Calculated properties

ωB97M-V//ωB97X-D3(BJ) gives the gas-phase dissociation GaMe2(SH)⁺ → GaMe2 + SH⁺ (remark: not checked against measurements) a dissociation energy at 0 K of 5.25 eV. rev-vdW-DF2 with HSE06 band edges predicts that a substitutional Al impurity at the Hf site in zircon-type HfSiO4 (with the pure elements as reservoirs) (remark: not checked against measurements) has a formation energy with Fermi level in mid gap of 3.60 eV and a most stable charge with Fermi level in mid gap of -1 e. B2GP-PLYP-D3(BJ)//ωB97X-D3(BJ) gives the TiH3 + H⁻ channel of DEA to gaseous TiH4 (remark: not checked against measurements) a thermochemical threshold energy at 0 K of 1.76 eV. r²SCAN gives a substitutional Al impurity at the La site in A-La2O3 (charge 0, C3 but nearly C3v symmetry, local vibrational mode: the 2nd highest of 3, mostly of atoms other than the defect's Al) a share of the mode's kinetic energy (on an O 1.81 Å from the defect's Al) of 0.41, a share of the mode's kinetic energy (on an O 1.80 Å from the defect's Al, the higher in share of 2 such) of 0.19, a share of the mode's kinetic energy (on an O 1.79 Å from the defect's Al) of 0.18, a share of the mode's kinetic energy (on an O 1.80 Å from the defect's Al, the lower in share of 2 such) of 0.16 and a share of the mode's kinetic energy (on the defect's Al) of 0.04.